Calculated properties

| Formula | Space group | System | experiment | Theory | Remark | Result |
|---|---|---|---|---|---|---|
| CaSnS2 | P4/mmm | - | - | r²SCAN | - | lowest zone-centre optic mode frequency (negative when imaginary) -64.30 cm^-1 |
| NiAgIn4 | P4/mmm | - | - | GGA-PBEsol | - | heat of formation -0.09 eV per atom |
| AgAsSe2 | R3m | lattice fixed to that of NaAsSe2 | unstrained AgAsSe2 (rocksalt (B1), Fm-3m): band gap = 0.9 eV | HSE | - | calculated band-gap energy 0.53 eV |
| YTiN2 | R-3m | - | - | HSE03 | without LO-TO splitting | top zone-centre optical mode 600 cm^-1 |